DFT results

Within transition-state theory on rev-vdW-DF2//r²SCAN+rVV10 (no better than guessing on published processes), the initial uptake of Mo(C6H6)2 after the inhibitor (dimethylamino)trimethylsilane (100 Pa; a layer with a one-molecule gap in each cell wherever it stays) on adsorbate-free TiN(100) paired with non-crystalline SiO2 bearing 4.1 OH per square nanometre (precursor pressure of 10 Pa) (remark: this method missed its lab check on sticking probabilities; first steps on ideal surfaces, not a film's selectivity; one patch of a glass that a learned potential made; the slab has a lower form; this approach missed its lab check on selectivity; uptake on SiO2 is rough) is found to have a log10 of the uptake rate on TiN(100) over that on SiO2 (150 °C) of 14.1.